W(110) (bare) against a-Si3N4 terminated by NH2 at 4.3 per nm² and NH at 4.3 per nm², initial uptake of MoCl5 after the inhibitor bis(dimethylamino)dimethylsilane (100 Pa; a full layer wherever it stays), precursor pressure at the surface 10 Pa; transition-state theory on optB88-vdW//r2SCAN+rVV10 (no better than guessing on published processes) (remark: r2SCAN+rVV10 missed its lab check on sticking probabilities; first steps on ideal surfaces, not a film's selectivity; one patch of a glass that a learned potential made; the slab has a lower form; this approach missed its lab check on selectivity; uptake on Si3N4 may be too high; uptake on W(110) may be too high); log10 uptake rate on W(110) minus log10 uptake rate on Si3N4 at 250 °C 0.0; log10 uptake rate on W(110) minus log10 uptake rate on Si3N4 at 400 °C 0.0; log10 uptake rate on W(110) minus log10 uptake rate on Si3N4 at 550 °C 0.4